{"formula": "gaseous Co(C6H12N3S2)3 (C6H12N3S2 has SMILES CN(C)C(=S)N=C([S-])N(C)C)", "case": "from the crystal with space group Pca21, 4 formula units per primitive cell", "xc": "rev-vdW-DF2", "lowest harmonic wavenumber [cm-1]": 9}
{"formula": "gaseous AlC12H25N2, the monomer of Al2(C8H15N2)2(Et)4 (C8H15N2 has SMILES CCC(C)N=C1CCC[N-]1)", "case": "from the crystal with space group P21/c, 2 formula units per primitive cell", "xc": "rev-vdW-DF2", "lowest harmonic wavenumber [cm-1]": 15}
{"formula": "gaseous Ga2(NEt2)2(tBu)2Cl2", "case": "from the crystal with space group P-1, 1 formula unit per primitive cell", "xc": "rev-vdW-DF2", "lowest harmonic wavenumber [cm-1]": 10}
{"formula": "gaseous AlC4H13N2, the monomer of Al2(C2H7N2)2(Me)4 (C2H7N2 has SMILES CN(C)[NH-])", "case": "from the crystal with space group P-1, 1 formula unit per primitive cell, hypothetical packing copied from the Ga analogue", "xc": "rev-vdW-DF2", "lowest harmonic wavenumber [cm-1]": 37}